{"compound": "Zn4As", "space_group": "No. 221", "method": "PBEsol", "volume [Å³ per atom]": 22.3}
{"compound": "SnCo", "space_group": "No. 12", "method": "r²SCAN+rVV10", "volume [Å³ per atom]": 15.9}
{"compound": "InAl5P2As4", "space_group": "No. 156", "method": "revTPSS", "volume [Å³ per atom]": 23.0}
{"compound": "Zn4CdMgO6", "space_group": "No. 8", "method": "MACE-MPA-0 (machine-learned potential)", "volume [Å³ per atom]": 13.0}
{"compound": "Mo3Cr2", "space_group": "P4/mmm", "system": "+2.4% uniaxial strain along [001]", "method": "r2SCAN", "volume [Å³ per atom]": 14.1}
{"compound": "CBTS", "space_group": "No. 23", "system": "at 2 GPa", "method": "PET-OMat-S (machine-learned potential)", "volume [Å³ per atom]": 23.4}
{"compound": "Ir2GeSi", "space_group": "No. 129", "method": "mBEEF", "volume [Å³ per atom]": 14.0}
{"compound": "Mn3V5", "space_group": "No. 123", "method": "PET-OMat-S (machine-learned potential)", "volume [Å³ per atom]": 12.2}